Computed values

1. a-Ga-Zn-O (cation ratio Ga:Zn = 2:1), Zn atom (bonded to 4 O and 1 H; to 5 O without the defect; 1.92 Å from the defect) at an O vacancy holding two H (charge +2; as one H on metal and a hydroxyl; the missing O was bonded to 2 Ga and 1 Zn; nearest metals Ga at 1.7 Å, Zn at 2.0 Å, Ga at 2.5 Å, Zn at 2.9 Å and Ga at 3.1 Å): DFT (r2SCAN) (remark: not checked against measurements; a learned potential made the glass; includes a lasting rearrangement of the glass; without the cell's charged background, about 0.2 eV higher per unit of positive charge; with the core hole its sign may differ) ΔEB(Zn 1s, initial state) with respect to the pristine-film Zn average 0.50 eV, initial-state Zn 1s core-level binding energy shift relative to the same atom in the defect-free structure 0.31 eV
2. In-Ga-Zn oxide (amorphous, 1:3:6 metal atomic ratio), Zn atom (neighbours O at 1.90, 2.17 and 2.17 Å; H at 1.57 Å; nearest metal Zn at 2.82 Å; 1.57 Å from the defect) at interstitial H (charge -1; as H on metal; nearest metals Zn at 1.6 Å, Zn at 1.8 Å, Ga at 2.5 Å, Zn at 3.1 Å and In at 3.2 Å): DFT (r2SCAN) (remark: not checked against measurements; a learned potential made the glass; usually not the lowest form at this charge; without the cell's charged background, about 0.2 eV higher per unit of positive charge; with the core hole its sign may differ) ΔEB(Zn 1s, initial state) with respect to the pristine-film Zn average 0.67 eV, initial-state Zn 1s core-level binding energy shift relative to the same atom in the defect-free structure 0.33 eV